Compound, Space group, System, Functional, Remark, Result
"(100) surface of silicon, initially bare with p(2×2) buckled dimers, after addition of 13.5 fluorine atoms per square nanometer", -, "one impact of a neutral 50 eV Ar atom, normal incidence, aimed at a point 0.1 Å from the middle of the widest gap between the top atoms, trajectory passing 1.44 Å from F 0.5 Å below the top and 0.89 Å from Si 3.5 Å below the top, slab at 0 K, at peak force on the projectile", r²SCAN molecular dynamics, "the slab is thin for this impact; one trajectory, not a mean", depth of the impinging particle referenced to the topmost atom of the host (positive downwards) 2.35 Å
C, No. 227, "substitutional lithium impurity, charge -1, spin 1, about Cs symmetry, nucleus: C with 3 C at 1.47 to 1.49 Å and 1 Li at 1.68 Å, 2.85 Å from the atom with the most spin", HSE06 hybrid DFT, -, A(¹³C) principal value (smallest in magnitude) 6.38 MHz; intermediate-magnitude principal value of the ¹³C hyperfine tensor 6.57 MHz; ¹³C hyperfine principal value A_zz (largest in magnitude) 28.6 MHz; part of the ¹³C hyperfine constant a_iso due to core-electron spin polarization -8.21 MHz
zinc-blende Si₀.₅Ge₀.₅, No. 216, "mercury on the silicon site, an ordered alloy, charge -1, spin 1/2, about Cs symmetry, nucleus: Ge with 4 Si at 2.40 to 2.41 Å, 3.82 Å from the atom with the most spin, mean of 2 alike", HSE06 hybrid DFT, sensitive to the k-mesh; the isotropic part lacks core polarization, "principal HFCC A(⁷³Ge), smallest in magnitude -6.27 MHz; intermediate-magnitude principal value of the ⁷³Ge hyperfine tensor -6.52 MHz; largest-magnitude principal value of the ⁷³Ge hyperfine tensor -12.8 MHz"
"hydroxylated α-cristobalite SiO₂(101) (single silanols, 4.9 OH/nm²)", -, "band of the O-H stretch of hydrogen-bonded OH bonded to Si (the higher in wavenumber of 2 such; one mode per cell) at the reacting site after the step Mg-O-H* + Hf(NMe2)4 → Mg-O-Hf(NMe2)3* + HNMe2 (earlier: MgCp2 binds at O-H and loses Cp as CpH, then H2O replaces the grafted group's Cp with OH, releasing CpH), simulation cell of 1.6 nm²", r²SCAN+rVV10, such values missed their lab check in r2SCAN+rVV10; the product may have lower forms; rough for a hydrogen-bonded group, fundamental frequency in the Morse oscillator model 3412 cm-1
bare Cu(110), -, "surface Cu atom (bonded to 7 Cu, and to N of the adsorbate; 0.1 Å above the adsorbate-free surface's top heavy atom; one of 4 alike) beside the adsorbed product of the step N2H4 → NH2* + NH2* (N2H4 dissociates at its N-N bond), coverage 0.93 per nm²", r²SCAN+rVV10, the product may have lower forms, minimum Cu–Cu bond length 2.50 Å; longest Cu–Cu bond length 2.57 Å; distance from surface Cu to the bonded N atom of the adsorbate 1.94 Å
HfF₄ in its bulk form, C2/c, etch reaction HfF4(s) + Hdmae(g) → HfF3(dmae)(g) + HF(g) (dmae = 2-dimethylaminoethoxide), ωB97M-V//r²SCAN+rVV10, only r2SCAN+rVV10 has a lab check's verdict, ΔE_rxn per atom removed (overall reaction) 2.39 eV
"4H-SiC(0001) (H-covered, one H atop each uppermost Si)", -, "recoil ejection of SiH from the surface, SiH launched as a whole along the outward normal, its Si having 3 bonds to surface C and lying 1.49 Å below the outermost atom, 0.98 nm² surface cell, T = 0 K", r²SCAN molecular dynamics, not checked against measurements, threshold recoil energy 12.9 eV; threshold recoil energy as a multiple of the removal energy without relaxation 1.25
monoclinic Ga₂O₃, -, "interstitial lithium atom next to nitrogen on the oxygen site, charge +1, spin 1/2, on the O site with 3 Ga at a mean 1.87 Å, about C1 symmetry, nucleus: Ga with 5 O at 1.94 to 2.13 Å and 1 N at 1.95 Å, 1.95 Å from the atom with the most spin", HSE06 hybrid DFT, the isotropic part lacks core polarization, isotropic hf interaction constant a of ⁶⁹Ga -118 MHz; anisotropic part (A∥ − a_iso)/2 of the ⁶⁹Ga hyperfine interaction 2.08 MHz
OH* → H* + O* on Al/Ru-terminated RuAl(110), -, -, rev-vdW-DF2, not checked against measurements, reaction energy at infinite separation of the adsorbed species -0.62 eV
single Ge vacancy in the near-interface region of HfO₂ on (001)-oriented Ge, -, "interface 1: upper (001) face of Ge next to HfO₂, distance into Ge: 7.5 Å, site coordination: 4 Ge", HSE06 hybrid DFT, one site in one model; one charge is only metastable; includes a wider rearrangement of the stack; a nearby site is lower; a lower state of another sort isn't counted; this method missed its lab check; includes rebonding, "E − E_v of Ge for the vertical +1 → 0 transition -0.12 eV; relaxation energy after the vertical transition from charge +1 to 0 0.23 eV; E − E_v of Ge for the vertical 0 → +1 transition -0.51 eV; relaxation energy after the vertical transition from charge 0 to +1 0.15 eV; mass-weighted atomic displacement on charge capture or emission, ΔQ (+1/0) 4.2 amu^½ Å"
reaction Hf(N(CH3)2)3(NH2)(Cp)* + H* → Hf(N(CH3)2)2(NH2)(Cp)* + HN(CH3)2* on Hf/N-terminated HfN(100), -, -, RPBE//rev-vdW-DF2, this method puts whole depositions too far uphill, reaction energy at infinite separation of the adsorbed species -0.46 eV
amorphous In-Ga-Zn oxide (In:Ga:Zn = 1:2:1), -, "Ga atom (bonded to 6 O; to 5 O without the defect; 3.85 Å from the defect) at interstitial H (charge -1; as H on metal; nearest metals Ga at 1.6 Å, Zn at 2.1 Å, In at 2.8 Å, Zn at 3.0 Å and Zn at 3.2 Å)", r2SCAN meta-GGA, "not checked against measurements; a learned potential made the glass; usually not the lowest form at this charge; without the cell's charged background, about 0.2 eV higher per unit of positive charge; with the core hole its sign may differ", "Ga 1s binding energy shift without final-state effects, relative to the Ga average in the defect-free film -0.19 eV; ΔE_B(Ga 1s, initial state) with respect to the same site in the defect-free cell -0.27 eV"
H-saturated Si(001)-(2×1) surface, -, "neutral In atom on Si's site, simulation cell of area 2.36 nm²", r²SCAN+rVV10, "its k-points omit Γ, so the gap may be too wide", "highest occupied level of the slab (with In in the third atomic layer (between the dimer rows), relative to vacuum) -5.06 eV; lowest unoccupied level of the slab (with In in the third atomic layer (between the dimer rows), relative to vacuum) -4.89 eV; highest occupied level of the slab (with In in the third atomic layer (under a dimer row), relative to vacuum) -5.09 eV; lowest unoccupied level of the slab (with In in the third atomic layer (under a dimer row), relative to vacuum) -4.88 eV"
zinc-blende BP, No. 216, "vanadium on the boron site, chemical potentials referenced to the elemental phases", rev-vdW-DF2 with HSE06 band edges, not checked against measurements, ΔH_f (E_F = E_VBM + E_g/2) 3.72 eV; favoured charge state with the Fermi energy at the middle of the band gap 0.00 e
"adsorption system of C₂H₄ on hydroxylated HfO₂(001) (monoclinic phase), 7.6 bridging OH nm^-2", -, "molecular adsorbate, areal density 0.95 nm⁻²", r²SCAN+rVV10, not checked against measurements, adsorbate binding energy E_b (more negative = stronger binding) -0.44 eV
HF₂⁻-mediated Si–N bond breaking in the Si(OH)₃-NH₂ cluster model of silicon nitride in water, -, "explicit solvation +1 H₂O, etchant 1 mol·L⁻¹, associative alternative to the lowest path located", PBE0-D3(BJ)/SMD//B3LYP-D4, this method missed its lab check; with so few waters the barrier may be far off; ωB97M-V's Si-N barriers are far below those from measured etch rates, Gibbs energy of activation at 25 °C taken as the largest increase from the reactants or any preceding minimum 49.3 kJ/mol
In-Zn-O in the amorphous phase (In:Zn at. ratio 2:1), -, "O atom (bonded to 3 In; to 3 In and 1 Zn without the defect; 2.61 Å from the defect) at an O vacancy holding two H (charge +2; as one H on metal and a hydroxyl; the missing O was bonded to 4 In; nearest metals In at 2.1 Å, In at 2.3 Å, In at 2.3 Å, In at 2.7 Å and Zn at 3.7 Å)", r2SCAN meta-GGA, "not checked against measurements; a learned potential made the glass; without the cell's charged background, about 0.2 eV higher per unit of positive charge; with the core hole its sign may differ", "O 1s binding energy shift without final-state effects, relative to the O average in the defect-free film 0.37 eV; ΔE_B(O 1s, initial state) with respect to the same site in the defect-free cell 0.37 eV"
"clean (010) face of orthorhombic NiSi (Pnma, shortest axis b)", -, "C atom (bonded to 3 C and Ru) of intact adsorbed Ru(EtCp)2, areal coverage of 0.44 per square nanometer", RPBE ΔSCF on r²SCAN+rVV10 geometries, "not checked against measurements; the thin slab distorts; the surface is metastable, as it has a lower form; partly dissociated, with a bond stretched by over 18%", "core-level C 1s binding-energy shift (relative to C bonded to 3 C and Ru in gaseous Ru(EtCp)2, after adding the adsorbate-free surface's work function) -0.61 eV"
"short-circuited Rh/PbTiO₃/Rh heterostructure (tetragonal P4mm film, all layers (001)-oriented)", -, "16 cation planes thick, TiO₂ bottom and PbO top terminations, fcc Rh coherently strained to the film, atomically sharp monodomain model, upward polarization (toward the top interface), layer index counted from the interface P points away from", r²SCAN+rVV10, not checked against measurements, average cation Bader charge in cation layer 7 2.29 e; average cation Bader charge in cation layer 8 1.43 e; average cation Bader charge in cation layer 9 2.29 e; average cation Bader charge in cation layer 10 1.43 e; average cation Bader charge in cation layer 11 2.29 e; average cation Bader charge in cation layer 12 1.43 e
reaction Ru(CH2CHCHCH2)(PhEt)* → Ru(cyclo[C(CHCH3)CHCHCHCHCH])(CH2CHCHCH2)* + H* on Ru(0001) precovered with 7.5 NH per nm², -, "1.59 nm² cell, PhEt: ethylbenzene", harmonic transition-state theory on optB88-vdW//rev-vdW-DF2, "the same calculation in rev-vdW-DF2 missed its lab check on clean surfaces' barriers; the layer has a lower arrangement that the search missed; may be too fast, as any rise to the separated fragments isn't counted", "common logarithm of the reaction probability per surface collision from the gas phase at 300 °C, layer blocking not included 0.0"
"Ge(100)-(2×1):H,SH (one of each per dimer, SH at the same end of every dimer in a row)", -, "band of the Ge-S stretch of S bonded to Ge and Hf (mixed with the Hf-S stretch of S bonded to Ge and Hf; one mode per cell) at the reacting site after the step S-H* + HfCl4 → S-HfCl3* + HCl, simulation cell of 1.3 nm²", rev-vdW-DF2, the product may have lower forms, d_avg of the bonds involved in the stretching mode 2.261 Å
fluorinated monoclinic-ZrO₂(001) slab with 7.5 bridging F atoms/nm², -, "recoil ejection of ZrF2 from the surface, collective outward surface-normal recoil of 13.88 eV on ZrF₂ with its co-shared ligands, 4 Zr-O and 2 F-Zr substrate bonds, Zr 1.14 Å below the highest atom, 1.07 nm² cell, 0 K, one trajectory, ejecta = kicked atoms and ligands that came along, less those that separated", r²SCAN molecular dynamics, -, height gained by the departing fragment at t = 13.13 fs 0.58 Å; height gained by the departing fragment at t = 24.28 fs 1.01 Å; height gained by the departing fragment at t = 39.28 fs 1.51 Å; height gained by the departing fragment at t = 56.26 fs 2.01 Å; height gained by the departing fragment at t = 76.46 fs 2.51 Å; height gained by the departing fragment at t = 102.79 fs 3.01 Å
CH on N-precovered Ir(111) (3.9 N/nm²), -, A = 1.03 nm², rev-vdW-DF2, this method missed its lab check on clean surfaces, formation energy referenced to gas-phase CH₄ and H₂ 0.85 eV; change in adsorption energy relative to the clean surface (positive = weaker binding) 0.44 eV
AlNb₃, No. 223, "random vacancies on the Nb sublattice, c = 6.2/100 per lattice site, or 8% relative to Nb sites only", DFT (PBEsol), -, DOS at E_F 1.1 states/(eV atom)